Within PBEsol+SOC, FeBiO3 [R-3c, No. 167] is found to have a density of states within about 0.4 eV of the Fermi level of 0.599 states/eV per atom, a largest spin moment on one atom of 3.262 μB and a largest orbital moment on one atom, in size of 0.064 μB. Experimentally, FeBiO3 (perovskite, R3c) has an ordered moment of 3.7 μB (for Fe, neutron diffraction).
Zr2Pt2Se7Te [P3m1] was studied in optB86b-vdW, where its density of states within about 0.4 eV of the Fermi level equals 0.252 states/eV per atom.
Within DFT-PBEsol, NbTaTiC3 [P4mm, No. 99] is found to have a density of states within about 0.4 eV of the Fermi level of 0.312 states/eV per atom, a shear modulus (Hill average) of 216.5 GPa, a Young's modulus (Hill average) of 527.2 GPa, an elastic constant C11 of 595.3 GPa, an elastic constant C12 of 220.9 GPa and an elastic constant C13 of 120.2 GPa.
Ni3Rh [Pm-3m] was studied in DFT (LDA), where its density of states within about 0.4 eV of the Fermi level equals 1.804 states/eV per atom, its spin polarisation near the Fermi level equals -25.44 % and its largest spin moment on one atom equals 0.550 μB.
Ga3Zr5HfN3 [Cm, No. 8] was studied in DFT-PBEsol, where its density of states within about 0.4 eV of the Fermi level equals 0.376 states/eV per atom, its shear modulus (Hill average) equals 99.66 GPa, its Young's modulus (Hill average) equals 246.5 GPa, its highest zone-centre vibration of the computed cell equals 543.7 cm⁻¹, its energy of mixing from Hf2GaN and Zr2GaN in the R3m structure equals 0.429 meV/atom and its Poisson's ratio (Hill average) equals 0.237.
Cu3Mg3S4Te2 [P3m1, No. 156] (at 1 GPa) was studied in DFT (r2SCAN), where its density of states within about 0.4 eV of the Fermi level equals 0.562 states/eV per atom.
Within GAM, ordered Hf0.25Zr0.25Ti0.5TaGe [Amm2, No. 38] is found to have a density of states within about 0.4 eV of the Fermi level of 0.527 states/eV per atom.
ordered Ta1.5Nb0.5HfC3 [P3m1, No. 156] was studied in hybrid DFT (HSE06), where its density of states within about 0.4 eV of the Fermi level equals 0.234 states/eV per atom.
Within DFT (LDA), NiTiSi4 [C2/m, No. 12] is found to have a density of states within about 0.4 eV of the Fermi level of 0.357 states/eV per atom.
Ag3SbO4 [P-43n] (-1% uniaxial strain along [110]) was studied in DFT-PBEsol, where its density of states within about 0.4 eV of the Fermi level equals 0.386 states/eV per atom, its energy relative to the unstrained cell equals 0.003 meV/atom and its uniaxial stress, positive in tension equals -0.354 GPa.
Within LAK, Ni3PtSi8 [Pm-3m] is found to have a density of states within about 0.4 eV of the Fermi level of 0.234 states/eV per atom.
CrNi5 [P4/mmm] was studied in DFT (r2SCAN), where its density of states within about 0.4 eV of the Fermi level equals 1.148 states/eV per atom, its spin polarisation near the Fermi level equals -40.61 % and its largest spin moment on one atom equals 0.833 μB.
Within DFT (r2SCAN), SrNi2Si2N [Fmmm] is found to have a density of states within about 0.4 eV of the Fermi level of 0.343 states/eV per atom.
C14 WBe2 [P63/mmc, No. 194] was studied in hybrid DFT (HSE06), where its density of states within about 0.4 eV of the Fermi level equals 0.184 states/eV per atom.
Pb3Sn2HgTe6 [C2/m] was studied in SG4, where its density of states within about 0.4 eV of the Fermi level equals 0.270 states/eV per atom.
Within DFT-PBEsol, TiSe2 [Fd-3m, No. 227] (lattice parameters set to TiS2 values) is found to have a density of states within about 0.4 eV of the Fermi level of 0.321 states/eV per atom.